DFT results

1. CdGaSbS [Pmn21], temperature: 300, mass of: S, mass: 101.3: Boltzmann equation in r2SCAN+rVV10, with S's mass set to 101.3 share of the lattice thermal conductivity that is tunnelling between modes at 300 K by the Boltzmann equation in r2SCAN, with one element's mass changed 0.90 %, share of the heat-carrying phonons' scattering that is by four-phonon collisions at 300 K by the Boltzmann equation in r2SCAN, with one element's mass changed 16.8 %, free path beyond which half of the heat is carried at 300 K by the Boltzmann equation in r2SCAN, with one element's mass changed 121.6 nm, lattice thermal conductivity along a at 300 K by the Boltzmann equation in r2SCAN, with one element's mass changed 8.01 W/(m K), lattice thermal conductivity along b at 300 K by the Boltzmann equation in r2SCAN, with one element's mass changed 6.09 W/(m K), lattice thermal conductivity along c at 300 K by the Boltzmann equation in r2SCAN, with one element's mass changed 6.89 W/(m K)
2. BaTe3O8 [C2/c, monoclinic], temperature: 300, mass of: Ba, mass: 87.6: Boltzmann equation in r2SCAN, with Ba's mass set to 87.6 share of the lattice thermal conductivity that is tunnelling between modes at 300 K by the Boltzmann equation in r2SCAN, with one element's mass changed 8.28 %, share of the heat-carrying phonons' scattering that is by four-phonon collisions at 300 K by the Boltzmann equation in r2SCAN, with one element's mass changed 5.9 %, free path beyond which half of the heat is carried at 300 K by the Boltzmann equation in r2SCAN, with one element's mass changed 30.1 nm, lattice thermal conductivity along a at 300 K by the Boltzmann equation in r2SCAN, with one element's mass changed 2.94 W/(m K), lattice thermal conductivity along b at 300 K by the Boltzmann equation in r2SCAN, with one element's mass changed 2.22 W/(m K), lattice thermal conductivity along c at 300 K by the Boltzmann equation in r2SCAN, with one element's mass changed 4.79 W/(m K)
3. YInO3 [P63cm], temperature: 300, mass of: In, mass: 183.8: Boltzmann equation in r2SCAN, with In's mass set to 183.8 share of the lattice thermal conductivity that is tunnelling between modes at 300 K by the Boltzmann equation in r2SCAN, with one element's mass changed 4.12 %, share of the heat-carrying phonons' scattering that is by four-phonon collisions at 300 K by the Boltzmann equation in r2SCAN, with one element's mass changed 2.9 %, free path beyond which half of the heat is carried at 300 K by the Boltzmann equation in r2SCAN, with one element's mass changed 110.7 nm, lattice thermal conductivity along a at 300 K by the Boltzmann equation in r2SCAN, with one element's mass changed 12.60 W/(m K), lattice thermal conductivity along b at 300 K by the Boltzmann equation in r2SCAN, with one element's mass changed 12.60 W/(m K), lattice thermal conductivity along c at 300 K by the Boltzmann equation in r2SCAN, with one element's mass changed 12.18 W/(m K)
4. ordered Sc0.25In0.75N [Cm, monoclinic], temperature: 300, mass of: Sc, mass: 114.8: Boltzmann equation in r2SCAN, with Sc's mass set to 114.8 share of the lattice thermal conductivity that is tunnelling between modes at 300 K by the Boltzmann equation in r2SCAN, with one element's mass changed 0.00 %, share of the heat-carrying phonons' scattering that is by four-phonon collisions at 300 K by the Boltzmann equation in r2SCAN, with one element's mass changed 7.0 %, free path beyond which half of the heat is carried at 300 K by the Boltzmann equation in r2SCAN, with one element's mass changed 175.0 nm, lattice thermal conductivity along a at 300 K by the Boltzmann equation in r2SCAN, with one element's mass changed 73.84 W/(m K), lattice thermal conductivity along b at 300 K by the Boltzmann equation in r2SCAN, with one element's mass changed 82.95 W/(m K), lattice thermal conductivity along c at 300 K by the Boltzmann equation in r2SCAN, with one element's mass changed 73.69 W/(m K)
5. AgGa5Te8 [P-42m], temperature: 300, mass of: Ag, mass: 63.5: Boltzmann equation in r2SCAN+rVV10, with Ag's mass set to 63.5 share of the lattice thermal conductivity that is tunnelling between modes at 300 K by the Boltzmann equation in r2SCAN, with one element's mass changed 2.99 %, share of the heat-carrying phonons' scattering that is by four-phonon collisions at 300 K by the Boltzmann equation in r2SCAN, with one element's mass changed 11.9 %, free path beyond which half of the heat is carried at 300 K by the Boltzmann equation in r2SCAN, with one element's mass changed 53.8 nm, lattice thermal conductivity along a at 300 K by the Boltzmann equation in r2SCAN, with one element's mass changed 4.07 W/(m K), lattice thermal conductivity along b at 300 K by the Boltzmann equation in r2SCAN, with one element's mass changed 4.07 W/(m K), lattice thermal conductivity along c at 300 K by the Boltzmann equation in r2SCAN, with one element's mass changed 1.59 W/(m K)
6. InBe2SbN4 [Pmn21, orthorhombic], temperature: 300, mass of: Be, mass: 24.3: Boltzmann equation in r2SCAN, with Be's mass set to 24.3 share of the lattice thermal conductivity that is tunnelling between modes at 300 K by the Boltzmann equation in r2SCAN, with one element's mass changed 2.75 %, share of the heat-carrying phonons' scattering that is by four-phonon collisions at 300 K by the Boltzmann equation in r2SCAN, with one element's mass changed 4.5 %, free path beyond which half of the heat is carried at 300 K by the Boltzmann equation in r2SCAN, with one element's mass changed 79.9 nm, lattice thermal conductivity along a at 300 K by the Boltzmann equation in r2SCAN, with one element's mass changed 8.13 W/(m K), lattice thermal conductivity along b at 300 K by the Boltzmann equation in r2SCAN, with one element's mass changed 7.52 W/(m K), lattice thermal conductivity along c at 300 K by the Boltzmann equation in r2SCAN, with one element's mass changed 10.30 W/(m K)
7. AlSiCN [P3m1, trigonal], temperature: 300, mass of: Si, mass: 73.0: Boltzmann equation in r2SCAN, with Si's mass set to 73 share of the lattice thermal conductivity that is tunnelling between modes at 300 K by the Boltzmann equation in r2SCAN, with one element's mass changed 0.03 %, share of the heat-carrying phonons' scattering that is by four-phonon collisions at 300 K by the Boltzmann equation in r2SCAN, with one element's mass changed 1.6 %, free path beyond which half of the heat is carried at 300 K by the Boltzmann equation in r2SCAN, with one element's mass changed 546.3 nm, lattice thermal conductivity along a at 300 K by the Boltzmann equation in r2SCAN, with one element's mass changed 289.71 W/(m K), lattice thermal conductivity along b at 300 K by the Boltzmann equation in r2SCAN, with one element's mass changed 289.71 W/(m K), lattice thermal conductivity along c at 300 K by the Boltzmann equation in r2SCAN, with one element's mass changed 174.68 W/(m K)
8. Zn3K2SiAs4 [C222, orthorhombic], temperature: 300, mass of: Zn, mass: 9.0: Boltzmann equation in r2SCAN, with Zn's mass set to 9 share of the lattice thermal conductivity that is tunnelling between modes at 300 K by the Boltzmann equation in r2SCAN, with one element's mass changed 13.05 %, share of the heat-carrying phonons' scattering that is by four-phonon collisions at 300 K by the Boltzmann equation in r2SCAN, with one element's mass changed 16.3 %, free path beyond which half of the heat is carried at 300 K by the Boltzmann equation in r2SCAN, with one element's mass changed 9.0 nm, lattice thermal conductivity along a at 300 K by the Boltzmann equation in r2SCAN, with one element's mass changed 2.62 W/(m K), lattice thermal conductivity along b at 300 K by the Boltzmann equation in r2SCAN, with one element's mass changed 0.83 W/(m K), lattice thermal conductivity along c at 300 K by the Boltzmann equation in r2SCAN, with one element's mass changed 2.59 W/(m K)
9. spinel Rh2MgO4, temperature: 300, mass of: Mg, mass: 65.4: Boltzmann equation in r2SCAN, with Mg's mass set to 65.4 share of the lattice thermal conductivity that is tunnelling between modes at 300 K by the Boltzmann equation in r2SCAN, with one element's mass changed 1.05 %, share of the heat-carrying phonons' scattering that is by four-phonon collisions at 300 K by the Boltzmann equation in r2SCAN, with one element's mass changed 4.1 %, free path beyond which half of the heat is carried at 300 K by the Boltzmann equation in r2SCAN, with one element's mass changed 158.1 nm, lattice thermal conductivity along a at 300 K by the Boltzmann equation in r2SCAN, with one element's mass changed 49.49 W/(m K), lattice thermal conductivity along b at 300 K by the Boltzmann equation in r2SCAN, with one element's mass changed 49.49 W/(m K), lattice thermal conductivity along c at 300 K by the Boltzmann equation in r2SCAN, with one element's mass changed 49.49 W/(m K)
10. Zr2MgO5 [Cmcm, orthorhombic], temperature: 300, mass of: Mg, mass: 137.3: Boltzmann equation in r2SCAN, with Mg's mass set to 137.3 share of the lattice thermal conductivity that is tunnelling between modes at 300 K by the Boltzmann equation in r2SCAN, with one element's mass changed 6.66 %, share of the heat-carrying phonons' scattering that is by four-phonon collisions at 300 K by the Boltzmann equation in r2SCAN, with one element's mass changed 9.2 %, free path beyond which half of the heat is carried at 300 K by the Boltzmann equation in r2SCAN, with one element's mass changed 61.0 nm, lattice thermal conductivity along a at 300 K by the Boltzmann equation in r2SCAN, with one element's mass changed 7.22 W/(m K), lattice thermal conductivity along b at 300 K by the Boltzmann equation in r2SCAN, with one element's mass changed 5.88 W/(m K), lattice thermal conductivity along c at 300 K by the Boltzmann equation in r2SCAN, with one element's mass changed 6.31 W/(m K)
11. lanthanum magnesium titanate (La2MgTiO6) [P21/c, monoclinic], temperature: 300, grain: 20, mass of: La, mass: 40.0: Boltzmann equation in r2SCAN, with La's mass set to 40 share of the lattice thermal conductivity that is tunnelling between modes at 300 K by the Boltzmann equation in r2SCAN, with one element's mass changed 14.00 %, share of the heat-carrying phonons' scattering that is by four-phonon collisions at 300 K by the Boltzmann equation in r2SCAN, with one element's mass changed 7.0 %, free path beyond which half of the heat is carried at 300 K by the Boltzmann equation in r2SCAN, with one element's mass changed 29.4 nm, lattice thermal conductivity along a at 300 K by the Boltzmann equation in r2SCAN, with one element's mass changed 6.30 W/(m K), lattice thermal conductivity along b at 300 K by the Boltzmann equation in r2SCAN, with one element's mass changed 5.27 W/(m K), lattice thermal conductivity along c at 300 K by the Boltzmann equation in r2SCAN, with one element's mass changed 6.04 W/(m K)
12. BeZn3S4 [I-42m, tetragonal], temperature: 300, grain: 20, mass of: Be, mass: 65.4: Boltzmann equation in r2SCAN, with Be's mass set to 65.4 share of the lattice thermal conductivity that is tunnelling between modes at 300 K by the Boltzmann equation in r2SCAN, with one element's mass changed 0.66 %, share of the heat-carrying phonons' scattering that is by four-phonon collisions at 300 K by the Boltzmann equation in r2SCAN, with one element's mass changed 12.0 %, free path beyond which half of the heat is carried at 300 K by the Boltzmann equation in r2SCAN, with one element's mass changed 278.2 nm, lattice thermal conductivity along a at 300 K by the Boltzmann equation in r2SCAN, with one element's mass changed 26.99 W/(m K), lattice thermal conductivity along b at 300 K by the Boltzmann equation in r2SCAN, with one element's mass changed 26.99 W/(m K), lattice thermal conductivity along c at 300 K by the Boltzmann equation in r2SCAN, with one element's mass changed 27.87 W/(m K)
13. ordered Hg0.5Zn0.5Se0.5S0.5 [R3m, rhombohedral], temperature: 300, mass of: Hg, mass: 112.4: Boltzmann equation in r2SCAN+rVV10, with Hg's mass set to 112.4 share of the lattice thermal conductivity that is tunnelling between modes at 300 K by the Boltzmann equation in r2SCAN, with one element's mass changed 5.44 %, share of the heat-carrying phonons' scattering that is by four-phonon collisions at 300 K by the Boltzmann equation in r2SCAN, with one element's mass changed 36.4 %, free path beyond which half of the heat is carried at 300 K by the Boltzmann equation in r2SCAN, with one element's mass changed 9.9 nm, lattice thermal conductivity along a at 300 K by the Boltzmann equation in r2SCAN, with one element's mass changed 2.04 W/(m K), lattice thermal conductivity along b at 300 K by the Boltzmann equation in r2SCAN, with one element's mass changed 2.04 W/(m K), lattice thermal conductivity along c at 300 K by the Boltzmann equation in r2SCAN, with one element's mass changed 1.31 W/(m K)
14. AlGaMgSe4 [I-4, tetragonal], temperature: 300, mass of: Se, mass: 32.1: Boltzmann equation in r2SCAN+rVV10, with Se's mass set to 32.1 share of the lattice thermal conductivity that is tunnelling between modes at 300 K by the Boltzmann equation in r2SCAN, with one element's mass changed 1.00 %, share of the heat-carrying phonons' scattering that is by four-phonon collisions at 300 K by the Boltzmann equation in r2SCAN, with one element's mass changed 7.0 %, free path beyond which half of the heat is carried at 300 K by the Boltzmann equation in r2SCAN, with one element's mass changed 86.0 nm, lattice thermal conductivity along a at 300 K by the Boltzmann equation in r2SCAN, with one element's mass changed 7.97 W/(m K), lattice thermal conductivity along b at 300 K by the Boltzmann equation in r2SCAN, with one element's mass changed 7.97 W/(m K), lattice thermal conductivity along c at 300 K by the Boltzmann equation in r2SCAN, with one element's mass changed 11.05 W/(m K)
15. rock-salt strontium oxide [Fm-3m, cubic], temperature: 300, grain: 20, mass of: O, mass: 4.0: Boltzmann equation in r2SCAN, with O's mass set to 4 share of the lattice thermal conductivity that is tunnelling between modes at 300 K by the Boltzmann equation in r2SCAN, with one element's mass changed 0.44 %, share of the heat-carrying phonons' scattering that is by four-phonon collisions at 300 K by the Boltzmann equation in r2SCAN, with one element's mass changed 19.8 %, free path beyond which half of the heat is carried at 300 K by the Boltzmann equation in r2SCAN, with one element's mass changed 60.2 nm, lattice thermal conductivity along a at 300 K by the Boltzmann equation in r2SCAN, with one element's mass changed 28.75 W/(m K), lattice thermal conductivity along b at 300 K by the Boltzmann equation in r2SCAN, with one element's mass changed 28.75 W/(m K), lattice thermal conductivity along c at 300 K by the Boltzmann equation in r2SCAN, with one element's mass changed 28.75 W/(m K)
16. WBe4O7 [F-43m, cubic], temperature: 300, mass of: W, mass: 48.0: Boltzmann equation in r2SCAN, with W's mass set to 48 share of the lattice thermal conductivity that is tunnelling between modes at 300 K by the Boltzmann equation in r2SCAN, with one element's mass changed 1.57 %, share of the heat-carrying phonons' scattering that is by four-phonon collisions at 300 K by the Boltzmann equation in r2SCAN, with one element's mass changed 2.9 %, free path beyond which half of the heat is carried at 300 K by the Boltzmann equation in r2SCAN, with one element's mass changed 150.2 nm, lattice thermal conductivity along a at 300 K by the Boltzmann equation in r2SCAN, with one element's mass changed 58.61 W/(m K), lattice thermal conductivity along b at 300 K by the Boltzmann equation in r2SCAN, with one element's mass changed 58.61 W/(m K), lattice thermal conductivity along c at 300 K by the Boltzmann equation in r2SCAN, with one element's mass changed 58.61 W/(m K)
17. MgBe2Te3 [Cc], temperature: 300, mass of: Be, mass: 65.4: Boltzmann equation in r2SCAN+rVV10, with Be's mass set to 65.4 share of the lattice thermal conductivity that is tunnelling between modes at 300 K by the Boltzmann equation in r2SCAN, with one element's mass changed 1.14 %, share of the heat-carrying phonons' scattering that is by four-phonon collisions at 300 K by the Boltzmann equation in r2SCAN, with one element's mass changed 8.7 %, free path beyond which half of the heat is carried at 300 K by the Boltzmann equation in r2SCAN, with one element's mass changed 118.2 nm, lattice thermal conductivity along a at 300 K by the Boltzmann equation in r2SCAN, with one element's mass changed 10.45 W/(m K), lattice thermal conductivity along b at 300 K by the Boltzmann equation in r2SCAN, with one element's mass changed 9.94 W/(m K), lattice thermal conductivity along c at 300 K by the Boltzmann equation in r2SCAN, with one element's mass changed 10.45 W/(m K)
18. In2CuAsTe2 [I-4m2, tetragonal], temperature: 300, mass of: Cu, mass: 107.9: Boltzmann equation in r2SCAN+rVV10, with Cu's mass set to 107.9 share of the lattice thermal conductivity that is tunnelling between modes at 300 K by the Boltzmann equation in r2SCAN, with one element's mass changed 1.00 %, share of the heat-carrying phonons' scattering that is by four-phonon collisions at 300 K by the Boltzmann equation in r2SCAN, with one element's mass changed 16.0 %, free path beyond which half of the heat is carried at 300 K by the Boltzmann equation in r2SCAN, with one element's mass changed 221.7 nm, lattice thermal conductivity along a at 300 K by the Boltzmann equation in r2SCAN, with one element's mass changed 7.96 W/(m K), lattice thermal conductivity along b at 300 K by the Boltzmann equation in r2SCAN, with one element's mass changed 7.96 W/(m K), lattice thermal conductivity along c at 300 K by the Boltzmann equation in r2SCAN, with one element's mass changed 5.89 W/(m K)
19. ZrAg2Te3 [C2/m, monoclinic], temperature: 300, mass of: Ag, mass: 63.5: Boltzmann equation in r2SCAN, with Ag's mass set to 63.5 share of the lattice thermal conductivity that is tunnelling between modes at 300 K by the Boltzmann equation in r2SCAN, with one element's mass changed 10.22 %, share of the heat-carrying phonons' scattering that is by four-phonon collisions at 300 K by the Boltzmann equation in r2SCAN, with one element's mass changed 12.3 %, free path beyond which half of the heat is carried at 300 K by the Boltzmann equation in r2SCAN, with one element's mass changed 48.9 nm, lattice thermal conductivity along a at 300 K by the Boltzmann equation in r2SCAN, with one element's mass changed 1.09 W/(m K), lattice thermal conductivity along b at 300 K by the Boltzmann equation in r2SCAN, with one element's mass changed 1.55 W/(m K), lattice thermal conductivity along c at 300 K by the Boltzmann equation in r2SCAN, with one element's mass changed 0.92 W/(m K)
20. stannite ZnCu2SiTe4 [I-42m, tetragonal], temperature: 300, mass of: Si, mass: 70.0: Boltzmann equation in r2SCAN, with Si's mass set to 70 share of the lattice thermal conductivity that is tunnelling between modes at 300 K by the Boltzmann equation in r2SCAN, with one element's mass changed 1.33 %, share of the heat-carrying phonons' scattering that is by four-phonon collisions at 300 K by the Boltzmann equation in r2SCAN, with one element's mass changed 15.4 %, free path beyond which half of the heat is carried at 300 K by the Boltzmann equation in r2SCAN, with one element's mass changed 157.7 nm, lattice thermal conductivity along a at 300 K by the Boltzmann equation in r2SCAN, with one element's mass changed 9.56 W/(m K), lattice thermal conductivity along b at 300 K by the Boltzmann equation in r2SCAN, with one element's mass changed 9.56 W/(m K), lattice thermal conductivity along c at 300 K by the Boltzmann equation in r2SCAN, with one element's mass changed 7.95 W/(m K)
21. SnBeP2 [I-42d, tetragonal], temperature: 300, mass of: Be, mass: 112.4: Boltzmann equation in r2SCAN, with Be's mass set to 112.4 share of the lattice thermal conductivity that is tunnelling between modes at 300 K by the Boltzmann equation in r2SCAN, with one element's mass changed 0.58 %, share of the heat-carrying phonons' scattering that is by four-phonon collisions at 300 K by the Boltzmann equation in r2SCAN, with one element's mass changed 19.7 %, free path beyond which half of the heat is carried at 300 K by the Boltzmann equation in r2SCAN, with one element's mass changed 178.5 nm, lattice thermal conductivity along a at 300 K by the Boltzmann equation in r2SCAN, with one element's mass changed 50.95 W/(m K), lattice thermal conductivity along b at 300 K by the Boltzmann equation in r2SCAN, with one element's mass changed 50.95 W/(m K), lattice thermal conductivity along c at 300 K by the Boltzmann equation in r2SCAN, with one element's mass changed 49.00 W/(m K)
22. ordered Sc0.25Al0.75N [Amm2, orthorhombic], temperature: 300, grain: 20, mass of: Sc, mass: 69.7: Boltzmann equation in r2SCAN, with Sc's mass set to 69.7 share of the lattice thermal conductivity that is tunnelling between modes at 300 K by the Boltzmann equation in r2SCAN, with one element's mass changed 0.00 %, share of the heat-carrying phonons' scattering that is by four-phonon collisions at 300 K by the Boltzmann equation in r2SCAN, with one element's mass changed 2.0 %, free path beyond which half of the heat is carried at 300 K by the Boltzmann equation in r2SCAN, with one element's mass changed 97.0 nm, lattice thermal conductivity along a at 300 K by the Boltzmann equation in r2SCAN, with one element's mass changed 106.39 W/(m K), lattice thermal conductivity along b at 300 K by the Boltzmann equation in r2SCAN, with one element's mass changed 61.66 W/(m K), lattice thermal conductivity along c at 300 K by the Boltzmann equation in r2SCAN, with one element's mass changed 62.53 W/(m K)
23. BaCu2O2 [I41/amd], temperature: 300, mass of: O, mass: 64.0: Boltzmann equation in r2SCAN, with O's mass set to 64 share of the lattice thermal conductivity that is tunnelling between modes at 300 K by the Boltzmann equation in r2SCAN, with one element's mass changed 10.03 %, share of the heat-carrying phonons' scattering that is by four-phonon collisions at 300 K by the Boltzmann equation in r2SCAN, with one element's mass changed 20.7 %, free path beyond which half of the heat is carried at 300 K by the Boltzmann equation in r2SCAN, with one element's mass changed 9.4 nm, lattice thermal conductivity along a at 300 K by the Boltzmann equation in r2SCAN, with one element's mass changed 2.66 W/(m K), lattice thermal conductivity along b at 300 K by the Boltzmann equation in r2SCAN, with one element's mass changed 2.66 W/(m K), lattice thermal conductivity along c at 300 K by the Boltzmann equation in r2SCAN, with one element's mass changed 1.66 W/(m K)
24. Ba2GeP2 [P21/c, monoclinic], temperature: 300, mass of: Ge, mass: 300.0: Boltzmann equation in r2SCAN+rVV10, with Ge's mass set to 300 share of the lattice thermal conductivity that is tunnelling between modes at 300 K by the Boltzmann equation in r2SCAN, with one element's mass changed 4.79 %, share of the heat-carrying phonons' scattering that is by four-phonon collisions at 300 K by the Boltzmann equation in r2SCAN, with one element's mass changed 5.7 %, free path beyond which half of the heat is carried at 300 K by the Boltzmann equation in r2SCAN, with one element's mass changed 47.0 nm, lattice thermal conductivity along a at 300 K by the Boltzmann equation in r2SCAN, with one element's mass changed 1.71 W/(m K), lattice thermal conductivity along b at 300 K by the Boltzmann equation in r2SCAN, with one element's mass changed 1.58 W/(m K), lattice thermal conductivity along c at 300 K by the Boltzmann equation in r2SCAN, with one element's mass changed 1.97 W/(m K)
25. PbZn2SiAs4 [I-4, tetragonal], temperature: 300, mass of: Pb, mass: 118.7: Boltzmann equation in r2SCAN, with Pb's mass set to 118.7 share of the lattice thermal conductivity that is tunnelling between modes at 300 K by the Boltzmann equation in r2SCAN, with one element's mass changed 0.78 %, share of the heat-carrying phonons' scattering that is by four-phonon collisions at 300 K by the Boltzmann equation in r2SCAN, with one element's mass changed 9.3 %, free path beyond which half of the heat is carried at 300 K by the Boltzmann equation in r2SCAN, with one element's mass changed 174.7 nm, lattice thermal conductivity along a at 300 K by the Boltzmann equation in r2SCAN, with one element's mass changed 11.44 W/(m K), lattice thermal conductivity along b at 300 K by the Boltzmann equation in r2SCAN, with one element's mass changed 11.44 W/(m K), lattice thermal conductivity along c at 300 K by the Boltzmann equation in r2SCAN, with one element's mass changed 10.68 W/(m K)
26. Ba8P5Br [I-4, tetragonal], temperature: 300, mass of: Br, mass: 16.0: Boltzmann equation in r2SCAN+rVV10, with Br's mass set to 16 share of the lattice thermal conductivity that is tunnelling between modes at 300 K by the Boltzmann equation in r2SCAN, with one element's mass changed 11.87 %, share of the heat-carrying phonons' scattering that is by four-phonon collisions at 300 K by the Boltzmann equation in r2SCAN, with one element's mass changed 8.4 %, free path beyond which half of the heat is carried at 300 K by the Boltzmann equation in r2SCAN, with one element's mass changed 32.7 nm, lattice thermal conductivity along a at 300 K by the Boltzmann equation in r2SCAN, with one element's mass changed 1.34 W/(m K), lattice thermal conductivity along b at 300 K by the Boltzmann equation in r2SCAN, with one element's mass changed 1.34 W/(m K), lattice thermal conductivity along c at 300 K by the Boltzmann equation in r2SCAN, with one element's mass changed 1.44 W/(m K)
27. zinc selenite (ZnSeO3) [Pnma, orthorhombic], temperature: 300, mass of: Zn, mass: 24.3: Boltzmann equation in r2SCAN, with Zn's mass set to 24.3 share of the lattice thermal conductivity that is tunnelling between modes at 300 K by the Boltzmann equation in r2SCAN, with one element's mass changed 23.80 %, share of the heat-carrying phonons' scattering that is by four-phonon collisions at 300 K by the Boltzmann equation in r2SCAN, with one element's mass changed 10.9 %, free path beyond which half of the heat is carried at 300 K by the Boltzmann equation in r2SCAN, with one element's mass changed 6.8 nm, lattice thermal conductivity along a at 300 K by the Boltzmann equation in r2SCAN, with one element's mass changed 2.34 W/(m K), lattice thermal conductivity along b at 300 K by the Boltzmann equation in r2SCAN, with one element's mass changed 2.43 W/(m K), lattice thermal conductivity along c at 300 K by the Boltzmann equation in r2SCAN, with one element's mass changed 1.96 W/(m K)
28. ZnMg2SeS2 [Cmc21, orthorhombic], temperature: 300, mass of: Se, mass: 32.1: Boltzmann equation in r2SCAN, with Se's mass set to 32.1 share of the lattice thermal conductivity that is tunnelling between modes at 300 K by the Boltzmann equation in r2SCAN, with one element's mass changed 1.30 %, share of the heat-carrying phonons' scattering that is by four-phonon collisions at 300 K by the Boltzmann equation in r2SCAN, with one element's mass changed 9.5 %, free path beyond which half of the heat is carried at 300 K by the Boltzmann equation in r2SCAN, with one element's mass changed 103.7 nm, lattice thermal conductivity along a at 300 K by the Boltzmann equation in r2SCAN, with one element's mass changed 11.44 W/(m K), lattice thermal conductivity along b at 300 K by the Boltzmann equation in r2SCAN, with one element's mass changed 12.13 W/(m K), lattice thermal conductivity along c at 300 K by the Boltzmann equation in r2SCAN, with one element's mass changed 13.93 W/(m K)
29. sodium zinc orthosilicate (Na2ZnSiO4) [Pc, monoclinic], temperature: 300, mass of: Na, mass: 107.9: Boltzmann equation in r2SCAN, with Na's mass set to 107.9 share of the lattice thermal conductivity that is tunnelling between modes at 300 K by the Boltzmann equation in r2SCAN, with one element's mass changed 6.24 %, share of the heat-carrying phonons' scattering that is by four-phonon collisions at 300 K by the Boltzmann equation in r2SCAN, with one element's mass changed 13.5 %, free path beyond which half of the heat is carried at 300 K by the Boltzmann equation in r2SCAN, with one element's mass changed 75.9 nm, lattice thermal conductivity along a at 300 K by the Boltzmann equation in r2SCAN, with one element's mass changed 3.34 W/(m K), lattice thermal conductivity along b at 300 K by the Boltzmann equation in r2SCAN, with one element's mass changed 2.75 W/(m K), lattice thermal conductivity along c at 300 K by the Boltzmann equation in r2SCAN, with one element's mass changed 4.13 W/(m K)
30. ordered CdSnAs0.5P1.5 [C2, monoclinic], temperature: 300, mass of: Sn, mass: 72.6: Boltzmann equation in r2SCAN, with Sn's mass set to 72.6 share of the lattice thermal conductivity that is tunnelling between modes at 300 K by the Boltzmann equation in r2SCAN, with one element's mass changed 0.49 %, share of the heat-carrying phonons' scattering that is by four-phonon collisions at 300 K by the Boltzmann equation in r2SCAN, with one element's mass changed 13.8 %, free path beyond which half of the heat is carried at 300 K by the Boltzmann equation in r2SCAN, with one element's mass changed 314.1 nm, lattice thermal conductivity along a at 300 K by the Boltzmann equation in r2SCAN, with one element's mass changed 9.73 W/(m K), lattice thermal conductivity along b at 300 K by the Boltzmann equation in r2SCAN, with one element's mass changed 9.11 W/(m K), lattice thermal conductivity along c at 300 K by the Boltzmann equation in r2SCAN, with one element's mass changed 10.05 W/(m K)
31. monazite-type bismuth phosphate [P21/c, monoclinic], temperature: 300, mass of: Bi, mass: 88.9: Boltzmann equation in r2SCAN, with Bi's mass set to 88.9 share of the lattice thermal conductivity that is tunnelling between modes at 300 K by the Boltzmann equation in r2SCAN, with one element's mass changed 32.29 %, share of the heat-carrying phonons' scattering that is by four-phonon collisions at 300 K by the Boltzmann equation in r2SCAN, with one element's mass changed 11.9 %, free path beyond which half of the heat is carried at 300 K by the Boltzmann equation in r2SCAN, with one element's mass changed 3.6 nm, lattice thermal conductivity along a at 300 K by the Boltzmann equation in r2SCAN, with one element's mass changed 2.02 W/(m K), lattice thermal conductivity along b at 300 K by the Boltzmann equation in r2SCAN, with one element's mass changed 1.58 W/(m K), lattice thermal conductivity along c at 300 K by the Boltzmann equation in r2SCAN, with one element's mass changed 1.82 W/(m K)
32. InY3O6 [Cmc21, orthorhombic], temperature: 300, mass of: In, mass: 27.0: Boltzmann equation in r2SCAN, with In's mass set to 27 share of the lattice thermal conductivity that is tunnelling between modes at 300 K by the Boltzmann equation in r2SCAN, with one element's mass changed 11.14 %, share of the heat-carrying phonons' scattering that is by four-phonon collisions at 300 K by the Boltzmann equation in r2SCAN, with one element's mass changed 8.0 %, free path beyond which half of the heat is carried at 300 K by the Boltzmann equation in r2SCAN, with one element's mass changed 33.4 nm, lattice thermal conductivity along a at 300 K by the Boltzmann equation in r2SCAN, with one element's mass changed 3.83 W/(m K), lattice thermal conductivity along b at 300 K by the Boltzmann equation in r2SCAN, with one element's mass changed 3.61 W/(m K), lattice thermal conductivity along c at 300 K by the Boltzmann equation in r2SCAN, with one element's mass changed 5.89 W/(m K)